According to PBEsol, a neutral O interstitial in cassiterite (SnO$_{2}$) (+3% biaxial (001) strain, 24-atom supercell, O-rich conditions) (remark: doubtful: it includes the strain energy of another functional's geometry) has a formation energy of 1.9 eV.
At the PBE level, a neutral Zn interstitial in ordered Mg$_{0.2}$Zn$_{0.8}$O (R3m) (30-site supercell, all Δμ = 0 relative to the elemental phases) shows a formation energy of 3.5 eV.
According to SevenNet-l3i5+D3(BJ) (machine-learned potential), neutral Mg on the Zn site in ordered Mg$_{0.5}$Zn$_{0.5}$O (P$\bar{4}$m2) (32-site supercell, all Δμ = 0 relative to the elemental phases) has a formation energy of -2.4 eV.
According to PBEsol, neutral Ni on the Fe site in FeNiB (Ima2) (24-site supercell, all Δμ = 0 relative to the elemental phases) has a formation energy of -0.1 eV.